As2 Bi2 Pd4 Zr3 (I-42m, no. 121); r²SCAN; formation enthalpy -0.68 eV per atom